| formula | space group | system | method | remark | result |
|---|---|---|---|---|---|
| SnV2Ti | Ama2, no. 40 | on the lattice of TiNb2Sn | DFT-LDA | - | net spin moment 0.26 μB/atom |
| Hg6BeTe7 | R3m, no. 160 | - | rev-vdW-DF2 | doubtful: it includes the strain energy of another functional's geometry | formation energy from the elements -0.07 eV per atom |
| CdBaH2O2At2 | Cm, no. 8 | - | HSE06 hybrid DFT | - | crystal density 5.637 g/cc; mean distance to the closest neighbouring atom 1.829 Å; a-axis length 13.46 Å; unit cell dimension b 4.592 Å; unit-cell parameter c 7.117 Å; interaxial angle β in the conventional cell 109.4 degrees |
| Mo4W2TaTi | P4/mmm, no. 123 | - | AM05 | - | mean density of states in a window of roughly ±0.2 eV centred on EF 0.555 states/eV per atom |
| InWN3 | P21/m | - | PET-MAD-S 1.6 (machine-learned potential) | - | formation energy from the elements -0.21 eV per atom |
| CsKRb2Li4Te4 | I4mm | +1.5% biaxial strain in the (001) plane | GGA-PBEsol | - | static dielectric constant 9.0 |
| NbYS4 | C2/c, no. 15 | - | GGA-PBEsol | - | compression modulus 81 GPa |
| BaIr2O6 | P-31m | - | MS-B86bl | - | V/N 15.6 Å^3/atom |
| Ti2TaWC4 | P2/m | - | MS0 | - | mean density of states in a window of roughly ±0.2 eV centred on EF 0.314 states/eV per atom |
| Ru4WSc3 | P4/mmm, no. 123 | - | HSE06 hybrid DFT | - | elastic stiffness coefficient c33 321.5 GPa; elastic stiffness coefficient c44 83.74 GPa; Poisson's ratio (Hill) 0.276; speed of sound (longitudinal, polycrystalline) 5.639 km/s; transverse sound velocity vt of the polycrystalline aggregate 3.135 km/s; ΘD (elastic) 413.8 K |
| CH2As4 | Pm, no. 6 | - | vdW-DF3-opt1 | - | V/N 17.1 Å^3/atom |
| Ba2NF | R-3m, no. 166 | at 6 GPa | r2SCAN meta-GGA | - | calculated bandgap 0.96 eV |
| Rh2Zr2ZnMg | Imma, no. 74 | - | r2SCAN meta-GGA | - | mean bond length at the Zn site for 14-fold coordination 2.932 Å |
| Mo2TaTi | F-43m, no. 216 | - | PET-OMat-S (machine-learned potential) | without LO-TO splitting | highest Γ-point phonon frequency 254 cm-1 |
| Hg3PbTe4 | P-43m, no. 215 | - | DFT-LDA | - | formation energy from the elements -0.08 eV per atom |
| BiAuSr2O6 | C2/m, no. 12 | - | TASK | - | effective mass of electrons 2.48 m_0 |